Simulation summary

tetragonal B2Al3As5 (I-4m2, tetragonal) by DD-PBE0+SOC → calculated direct gap E_g,dir 1.077 eV
cubic AuCa2P (Fm-3m, cubic) by PBEsol+D3 → calculated direct gap E_g,dir 0.187 eV
rhombohedral ordered InSbS1.5Se1.5 (R3m, rhombohedral), keeping the Bi2Sb2S3Se3 lattice by DD-RSH-CAM → calculated direct gap E_g,dir 1.562 eV
ScInN2 (P4mm) by LDA → calculated direct gap E_g,dir 0.513 eV
alpha-gallium(III) oxide, uniaxial strain ∥ [1-100]: +1.5% by HSE → calculated direct gap E_g,dir 4.771 eV; vs measured: unstrained Ga2O3 (α (corundum), R-3c): smallest direct gap = 5.3 eV
monoclinic BiGaK2O4 (P2/m, monoclinic) by HSE → calculated direct gap E_g,dir 3.306 eV
tetragonal InScYN3 (I4mm, tetragonal) by r²SCAN → calculated direct gap E_g,dir 1.088 eV
orthorhombic ordered Mg0.5Cd0.5S0.5Se0.5 (Pmm2, orthorhombic) by GGA-PBEsol → calculated direct gap E_g,dir 1.579 eV